orthorhombic Pd3Tl2Sb (Cmcm, No. 63) by r²SCAN -> V/N 20.4 Å3/atom
tetragonal Ag2CdZn (P4/mmm, No. 123) by r²SCAN -> V/N 17.1 Å3/atom
triclinic Rb3Se5 (P1, No. 1) by r²SCAN -> V/N 36.5 Å3/atom
monoclinic Sn3GeO5 (P21, No. 4) by r²SCANh -> V/N 16.4 Å3/atom
trigonal AlGeTe3 (P-31m, No. 162) by r²SCAN+rVV10 -> V/N 29.9 Å3/atom
trigonal Sr2Ga3Sn (P3m1, No. 156) by r²SCAN -> V/N 27.2 Å3/atom
rhombohedral Ni3Si4 (R-3m, No. 166) by r²SCAN -> V/N 12.8 Å3/atom
rhombohedral Ni3WO6 (R-3, No. 148) by r²SCAN+U -> V/N 10.8 Å3/atom
tetragonal MgGaVO4 (P4122, No. 91) by r²SCAN+U -> V/N 10.3 Å3/atom
MgInGaO4 (R3m) by r²SCAN -> V/N 11.6 Å3/atom
NdZnAsO (P4/nmm) by HSE -> V/N 18.6 Å3/atom
orthorhombic Sc2GaTe (Cmcm, No. 63) by HSE -> V/N 22.5 Å3/atom